Relaxed structures from a DFT study of interstitial B at the C core of the 90° Shockley partial in SiC (F-43m)

They can include metastable forms and reference structures, such as a clean host or a free molecule. Learned potentials proposed many of the starting structures, and made any amorphous part.

The defect in the dipole's cell (BC288Si288, charge +1), relaxed in r2SCAN:
577
Lattice="15.0888 -15.1411 0.0158 16.9147 15.1411 -0.0209 0 0 12.3218" pbc="T T T"
C 19.138 -7.866 0.006
Si 15.606 -7.257 0.005
Si 20.907 -7.251 0.007
C 15.644 -5.367 0.01
C 20.93 -5.377 0.018
Si 22.701 -4.791 0.035
Si 17.43 -4.733 0.013
C 27.886 -2.955 0.007
C 12.194 -2.83 0.003
C 17.53 -2.845 0.018
Si 14.03 -2.203 0.009
Si 19.316 -2.211 0.024
C 2.625 -0.307 0.021
C 14.285 -0.32 0.012
C 19.515 -0.321 0.024
Si 16.077 0.32 0.008
Si 21.3 0.308 0.048
Si 6.055 0.362 0.01
C 16.267 2.207 0.011
C 21.605 2.192 0.036
C 11.068 2.343 -0.004
Si 18.061 2.846 0.015
Si 12.82 2.891 0.006
C 18.145 4.736 0.008
C 23.519 4.699 0.029
C 12.867 4.757 0.008
Si 25.333 5.317 -0.008
Si 14.629 5.369 0.006
Si 19.937 5.367 0.013
C 9.342 7.242 -0.001
C 14.641 7.246 0.003
C 19.963 7.26 -0.001
Si 11.11 7.837 0.018
Si 16.404 7.883 -0.004
Si 21.752 7.894 0
C 11.096 9.702 0.042
C 16.372 9.77 -0.015
C 21.733 9.793 -0.013
Si 12.85 10.318 0.002
C 22.759 -2.91 0.052
Si 10.912 0.497 0.142
Si 23.453 2.797 0.088
Si 24.521 -2.357 0.156
C 24.9 -0.529 0.52
C 26.535 -0.501 1.232
Si 8.812 0.504 1.167
C 9.412 -2.736 1.446
C 13.046 -12.939 1.52
Si 14.813 -12.295 1.533
C 14.734 -10.408 1.538
C 20.03 -10.364 1.529
Si 11.123 -9.811 1.539
Si 16.505 -9.771 1.542
C 11.126 -7.895 1.538
C 16.49 -7.885 1.545
C 21.777 -7.88 1.542
Si 12.927 -7.259 1.543
Si 7.542 -7.233 1.549
Si 18.261 -7.25 1.547
C 12.965 -5.359 1.547
C 7.552 -5.3 1.538
Si 9.369 -4.665 1.503
C 3.833 -2.811 1.544
Si 26.959 -2.336 1.518
Si 11.338 -2.156 1.529
Si 30.195 0.311 1.488
C 3.262 2.23 1.524
C 13.642 2.213 1.549
C 8.446 2.318 1.466
Si 26.243 2.717 1.526
Si 4.983 2.906 1.512
Si 10.197 2.943 1.528
C 15.493 4.731 1.547
C 26.231 4.654 1.521
C 10.218 4.793 1.541
Si 6.696 5.403 1.509
Si 11.99 5.371 1.547
Si 17.269 5.368 1.548
C 17.292 7.258 1.538
C 22.661 7.261 1.544
Si 13.756 7.856 1.545
Si 19.07 7.896 1.537
C 13.731 9.732 1.541
C 19.046 9.79 1.526
Si 15.477 10.386 1.525
Si 20.826 10.434 1.525
C 15.391 12.273 1.507
Si 17.127 12.929 1.508
C 16.902 14.82 1.501
Si 23.548 -7.298 1.555
C 18.292 -5.368 1.552
C 23.548 -5.449 1.565
Si 25.299 -4.853 1.618
Si 20.065 -4.752 1.558
Si 14.77 -4.734 1.551
C 20.142 -2.867 1.56
C 14.873 -2.841 1.558
Si 21.911 -2.269 1.578
Si 16.683 -2.206 1.559
Si 5.618 -2.143 1.56
C 22.098 -0.373 1.552
C 5.343 -0.256 1.606
C 11.753 -0.304 1.594
C 16.892 -0.318 1.562
Si 3.49 0.345 1.553
Si 13.494 0.322 1.569
Si 18.687 0.322 1.563
C 24.349 2.102 1.637
C 18.924 2.21 1.563
Si 15.416 2.844 1.553
Si 20.745 2.837 1.579
C 20.825 4.732 1.56
Si 22.634 5.346 1.572
C 11.994 7.234 1.554
C 25.27 -3.009 1.695
Si 23.86 0.226 1.864
C 9.091 -0.279 2.893
Si 27.412 0.267 2.909
Si 8.604 -2.106 3.019
C 29.29 -0.341 2.973
C 27.237 2.159 3.028
Si 29.032 2.819 3.035
Si 7.577 2.948 3.015
C 7.579 4.803 3.044
C 18.039 12.295 3.048
Si 14.479 12.912 3.027
C 15.715 -12.927 3.071
Si 17.466 -12.284 3.082
C 12.046 -10.426 3.074
C 17.394 -10.401 3.081
Si 13.833 -9.783 3.078
Si 19.15 -9.759 3.08
C 8.44 -7.888 3.085
C 13.822 -7.89 3.081
C 19.132 -7.886 3.085
Si 15.608 -7.257 3.085
Si 20.896 -7.273 3.085
Si 10.236 -7.234 3.076
C 15.646 -5.368 3.089
C 20.906 -5.414 3.094
C 10.258 -5.307 3.066
Si 22.672 -4.847 3.099
Si 12.081 -4.708 3.087
Si 17.431 -4.735 3.093
Si 6.656 -4.637 3.085
C 22.677 -3.019 3.101
C 27.859 -2.905 3.062
C 12.163 -2.81 3.101
C 17.532 -2.847 3.097
C 6.652 -2.67 3.084
Si 2.879 -2.196 3.076
Si 14.019 -2.195 3.102
Si 19.318 -2.22 3.101
C 2.634 -0.305 3.075
C 14.28 -0.312 3.13
C 19.52 -0.33 3.098
Si 0.837 0.324 3.051
Si 10.862 0.343 3.096
Si 16.078 0.322 3.117
Si 21.309 0.278 3.08
C 11.011 2.234 3.064
C 16.269 2.21 3.098
C 21.636 2.167 3.121
C 5.821 2.354 3.064
Si 12.785 2.847 3.083
Si 18.063 2.849 3.101
C 12.846 4.727 3.086
C 18.149 4.741 3.091
C 23.535 4.685 3.121
Si 25.344 5.327 3.073
Si 9.342 5.397 3.077
Si 14.617 5.353 3.086
Si 19.941 5.374 3.095
C 14.635 7.233 3.081
C 9.341 7.251 3.086
C 19.973 7.275 3.08
Si 11.113 7.836 3.098
Si 16.4 7.878 3.076
Si 21.768 7.915 3.08
C 11.102 9.69 3.117
C 16.371 9.765 3.064
C 21.765 9.834 3.067
Si 12.837 10.348 3.074
Si 18.134 10.407 3.062
Si 24.36 -2.355 3.249
Si 6.02 0.504 3.208
Si 23.514 2.763 3.178
C 23.843 -0.518 3.713
Si 8.108 0.511 4.249
C 22.312 -0.495 4.443
C 26.759 -0.389 4.476
Si 30.173 0.308 4.534
C 13.039 -12.942 4.596
Si 14.812 -12.299 4.61
C 14.734 -10.41 4.619
C 20.029 -10.36 4.63
Si 11.149 -9.781 4.615
Si 16.505 -9.773 4.622
C 11.14 -7.876 4.615
C 16.49 -7.886 4.626
C 21.78 -7.876 4.626
Si 18.261 -7.252 4.626
Si 23.549 -7.284 4.642
Si 7.543 -7.231 4.627
Si 12.937 -7.249 4.621
C 12.974 -5.355 4.622
C 18.292 -5.372 4.632
C 7.552 -5.302 4.625
Si 20.064 -4.762 4.634
Si 9.367 -4.665 4.619
Si 14.778 -4.731 4.629
C 20.142 -2.887 4.64
C 3.816 -2.829 4.611
C 14.888 -2.843 4.635
C 9.405 -2.738 4.618
Si 21.913 -2.323 4.628
Si 26.978 -2.284 4.591
Si 16.699 -2.204 4.64
Si 5.584 -2.144 4.62
C 16.932 -0.319 4.647
Si 3.43 0.337 4.633
Si 18.731 0.32 4.642
C 3.254 2.231 4.612
C 13.628 2.216 4.631
C 18.936 2.21 4.64
C 8.436 2.322 4.55
Si 15.411 2.843 4.632
Si 20.759 2.831 4.641
Si 26.337 2.81 4.609
Si 4.979 2.912 4.615
Si 10.191 2.899 4.602
C 15.489 4.729 4.627
C 20.83 4.729 4.634
C 26.277 4.71 4.605
C 10.214 4.766 4.613
Si 6.698 5.403 4.596
Si 11.984 5.36 4.627
Si 17.267 5.367 4.627
Si 22.637 5.351 4.641
C 11.993 7.225 4.632
C 17.29 7.256 4.618
C 22.661 7.265 4.622
Si 13.754 7.855 4.617
Si 19.068 7.893 4.617
C 13.73 9.731 4.604
C 19.043 9.784 4.603
Si 15.475 10.389 4.597
Si 20.82 10.426 4.604
C 15.386 12.28 4.572
Si 17.126 12.93 4.58
C 16.904 14.823 4.56
C 23.551 -5.426 4.65
Si 25.312 -4.839 4.668
C 25.296 -2.985 4.707
Si 11.295 -2.158 4.655
C 5.171 -0.282 4.673
C 11.569 -0.273 4.702
Si 13.427 0.335 4.663
C 24.556 2.143 4.719
Si 25.02 0.259 4.886
C 7.828 -0.284 5.958
Si 27.604 0.257 6.003
C 10.274 -5.331 6.147
C 27.877 -2.938 6.12
Si 8.323 -2.138 6.09
C 19.649 -0.331 6.139
C 29.391 -0.346 6.086
Si 0.832 0.323 6.139
Si 21.521 0.274 6.098
C 27.271 2.148 6.132
C 5.873 2.259 6.141
Si 29.049 2.83 6.129
Si 7.586 2.936 6.103
C 7.577 4.794 6.131
Si 25.349 5.334 6.15
C 16.373 9.77 6.14
C 21.733 9.794 6.147
Si 12.847 10.333 6.139
Si 18.136 10.41 6.14
C 18.044 12.298 6.126
Si 14.497 12.897 6.109
C 15.711 -12.926 6.154
Si 17.461 -12.282 6.163
C 12.054 -10.417 6.157
C 17.395 -10.394 6.164
Si 13.838 -9.777 6.161
Si 19.149 -9.738 6.162
C 8.443 -7.883 6.168
C 13.826 -7.884 6.163
C 19.14 -7.863 6.167
Si 15.612 -7.253 6.167
Si 10.242 -7.241 6.157
Si 20.909 -7.248 6.167
C 15.651 -5.362 6.171
C 20.936 -5.371 6.177
Si 22.708 -4.779 6.19
Si 6.604 -4.694 6.164
Si 12.093 -4.717 6.163
Si 17.439 -4.73 6.174
C 22.772 -2.887 6.198
C 6.529 -2.804 6.16
C 12.198 -2.826 6.166
C 17.55 -2.841 6.179
Si 2.887 -2.193 6.157
Si 14.036 -2.2 6.174
Si 19.349 -2.215 6.176
C 2.629 -0.306 6.178
C 14.293 -0.317 6.179
Si 16.092 0.322 6.177
Si 6.054 0.363 6.171
C 16.27 2.21 6.173
C 21.683 2.17 6.154
C 11.066 2.344 6.158
Si 18.066 2.846 6.173
Si 23.535 2.777 6.2
Si 12.818 2.893 6.168
C 18.147 4.736 6.169
C 23.543 4.693 6.175
C 12.865 4.759 6.169
Si 9.343 5.387 6.152
Si 14.627 5.37 6.165
Si 19.94 5.364 6.169
C 9.341 7.246 6.164
C 14.641 7.246 6.158
C 19.964 7.26 6.159
Si 11.112 7.835 6.171
Si 16.404 7.884 6.154
Si 21.753 7.896 6.158
C 11.1 9.694 6.184
Si 24.551 -2.334 6.288
Si 10.909 0.498 6.305
C 25.124 -0.511 6.657
Si 8.811 0.505 7.329
C 26.659 -0.528 7.388
C 9.412 -2.735 7.608
Si 30.227 0.311 7.619
C 8.445 2.319 7.628
C 13.054 -12.94 7.684
Si 14.82 -12.293 7.696
C 14.738 -10.406 7.701
C 20.032 -10.361 7.691
Si 11.13 -9.806 7.698
Si 16.509 -9.767 7.704
C 11.131 -7.891 7.7
C 16.496 -7.881 7.707
C 21.778 -7.871 7.705
Si 12.932 -7.255 7.704
Si 23.547 -7.285 7.719
Si 7.544 -7.231 7.71
Si 18.268 -7.243 7.709
C 12.97 -5.355 7.708
C 18.305 -5.359 7.714
C 23.55 -5.426 7.733
C 7.552 -5.299 7.701
Si 9.37 -4.663 7.665
Si 14.777 -4.73 7.712
Si 20.08 -4.737 7.718
C 3.831 -2.811 7.704
C 14.887 -2.837 7.719
C 20.179 -2.849 7.724
Si 27.011 -2.367 7.659
Si 11.339 -2.155 7.691
Si 16.707 -2.202 7.718
Si 21.956 -2.238 7.734
Si 5.617 -2.143 7.721
C 16.95 -0.316 7.712
C 22.231 -0.348 7.717
Si 3.489 0.346 7.713
Si 13.495 0.325 7.729
Si 18.781 0.316 7.699
C 3.262 2.232 7.685
C 13.642 2.216 7.709
C 18.951 2.204 7.706
Si 26.27 2.727 7.679
Si 15.417 2.848 7.712
Si 20.773 2.818 7.705
Si 4.984 2.909 7.673
Si 10.196 2.944 7.689
C 15.492 4.734 7.707
C 20.836 4.719 7.705
C 26.243 4.659 7.684
C 10.218 4.794 7.703
Si 22.64 5.345 7.712
Si 6.697 5.409 7.672
Si 11.989 5.372 7.707
Si 17.269 5.369 7.706
C 11.994 7.234 7.713
C 17.291 7.259 7.698
C 22.663 7.261 7.699
Si 13.756 7.855 7.697
Si 19.07 7.895 7.696
C 13.732 9.728 7.683
C 19.045 9.79 7.686
Si 15.479 10.383 7.677
Si 20.825 10.434 7.686
C 15.396 12.27 7.652
Si 17.132 12.927 7.661
C 16.92 14.819 7.651
Si 25.317 -4.873 7.755
C 25.315 -3.04 7.807
C 5.342 -0.255 7.768
C 11.753 -0.303 7.755
C 24.375 2.132 7.786
Si 24.014 0.27 7.865
Si 27.563 0.261 8.982
C 29.366 -0.352 9.118
C 9.09 -0.279 9.054
C 15.717 -12.926 9.236
Si 17.469 -12.282 9.245
C 12.042 -10.434 9.236
C 17.397 -10.397 9.244
Si 13.832 -9.785 9.24
Si 19.154 -9.751 9.242
C 8.439 -7.894 9.247
C 13.823 -7.892 9.243
C 19.14 -7.874 9.248
Si 15.611 -7.255 9.246
Si 20.905 -7.254 9.249
Si 10.233 -7.239 9.237
C 10.258 -5.31 9.227
Si 12.082 -4.709 9.247
Si 6.655 -4.637 9.246
C 27.896 -2.952 9.21
C 6.65 -2.67 9.246
Si 2.878 -2.196 9.237
Si 8.603 -2.106 9.18
C 2.633 -0.305 9.237
Si 0.837 0.324 9.214
C 27.234 2.12 9.197
C 11.011 2.234 9.224
C 16.277 2.21 9.249
C 5.821 2.355 9.225
Si 12.785 2.849 9.243
Si 18.072 2.845 9.247
Si 29.036 2.816 9.205
Si 7.577 2.95 9.176
C 12.845 4.729 9.247
C 18.152 4.737 9.244
C 7.579 4.806 9.205
Si 25.338 5.317 9.231
Si 9.342 5.399 9.238
Si 14.617 5.355 9.246
Si 19.946 5.367 9.244
C 14.633 7.236 9.241
C 9.341 7.255 9.247
C 19.974 7.27 9.236
Si 16.399 7.878 9.237
Si 21.768 7.912 9.236
C 16.368 9.767 9.225
C 21.764 9.832 9.226
Si 12.854 10.316 9.225
Si 18.132 10.406 9.223
C 18.036 12.296 9.209
Si 14.508 12.892 9.182
C 15.653 -5.365 9.25
C 20.923 -5.382 9.261
Si 22.686 -4.801 9.273
Si 17.441 -4.728 9.254
C 22.723 -2.929 9.291
C 12.166 -2.81 9.26
C 17.553 -2.84 9.259
Si 24.469 -2.421 9.337
Si 14.024 -2.194 9.258
Si 19.349 -2.208 9.265
C 14.292 -0.311 9.281
C 19.593 -0.322 9.267
Si 10.861 0.343 9.256
Si 16.096 0.323 9.26
Si 21.402 0.307 9.28
C 21.631 2.189 9.274
Si 23.468 2.797 9.307
C 23.526 4.7 9.269
Si 11.114 7.833 9.259
C 11.106 9.687 9.277
Si 6.018 0.505 9.37
C 24.521 -0.528 9.46
B 25.772 -0.418 10.063
Si 8.107 0.511 10.41
C 27.034 -0.51 10.654
Si 30.177 0.303 10.717
C 8.436 2.322 10.71
C 15.386 12.28 10.745
Si 17.128 12.929 10.747
C 16.903 14.821 10.73
C 13.036 -12.948 10.763
Si 14.812 -12.302 10.775
C 14.732 -10.412 10.781
C 20.03 -10.358 10.791
Si 11.125 -9.812 10.778
Si 16.505 -9.771 10.784
C 11.127 -7.897 10.775
C 16.492 -7.884 10.787
C 21.781 -7.871 10.787
Si 12.928 -7.261 10.781
Si 23.55 -7.28 10.801
Si 7.541 -7.235 10.788
Si 18.264 -7.245 10.788
C 12.969 -5.363 10.782
C 18.3 -5.361 10.796
C 23.555 -5.417 10.813
C 7.551 -5.305 10.785
Si 25.319 -4.848 10.839
Si 9.366 -4.668 10.779
Si 14.775 -4.735 10.788
Si 20.075 -4.739 10.803
C 20.168 -2.85 10.815
C 3.814 -2.83 10.773
C 14.885 -2.845 10.792
C 9.404 -2.74 10.777
Si 27.065 -2.411 10.769
Si 11.295 -2.159 10.814
Si 16.696 -2.205 10.794
Si 21.945 -2.247 10.844
Si 5.582 -2.144 10.781
C 5.169 -0.282 10.836
C 16.926 -0.319 10.795
Si 3.427 0.337 10.797
Si 13.43 0.334 10.816
Si 18.718 0.322 10.795
C 3.255 2.231 10.774
C 13.631 2.216 10.788
C 18.928 2.21 10.796
Si 26.264 2.714 10.774
Si 15.415 2.842 10.788
Si 20.739 2.841 10.807
Si 4.979 2.913 10.777
Si 10.192 2.899 10.762
C 26.237 4.647 10.765
C 15.49 4.729 10.786
C 20.824 4.734 10.794
C 10.215 4.766 10.773
Si 6.699 5.405 10.756
Si 11.984 5.361 10.789
Si 17.269 5.364 10.785
Si 22.629 5.354 10.801
C 11.992 7.227 10.797
C 17.29 7.254 10.777
C 22.658 7.265 10.782
Si 13.755 7.851 10.783
Si 19.069 7.89 10.776
C 13.73 9.726 10.775
C 19.041 9.782 10.764
Si 15.476 10.386 10.764
Si 20.819 10.424 10.765
C 25.323 -2.983 10.88
C 22.185 -0.352 10.89
C 11.571 -0.274 10.859
C 24.363 2.121 10.877
Si 23.989 0.274 11.136
C 7.829 -0.285 12.118
Si 27.572 0.26 12.239
C 15.71 -12.928 12.317
Si 17.46 -12.283 12.324
C 12.04 -10.429 12.317
C 17.394 -10.396 12.325
Si 13.83 -9.784 12.321
Si 19.148 -9.74 12.323
C 8.437 -7.894 12.326
C 13.819 -7.891 12.323
Si 10.236 -7.25 12.317
C 10.271 -5.337 12.306
Si 6.604 -4.695 12.324
Si 12.089 -4.722 12.322
C 6.529 -2.804 12.32
Si 2.885 -2.194 12.321
Si 8.323 -2.139 12.25
C 29.371 -0.345 12.277
Si 0.825 0.322 12.311
C 27.238 2.128 12.288
C 5.873 2.258 12.301
Si 29.031 2.821 12.288
Si 7.587 2.935 12.263
C 7.578 4.792 12.29
Si 9.344 5.385 12.311
Si 18.136 10.409 12.304
C 18.042 12.298 12.292
Si 14.5 12.899 12.292
